Simulation summary

## YTiPt2 [No. 123], in the YHfPt2 lattice
r2SCAN meta-GGA results
Debye temperature (elastic): 196.8 K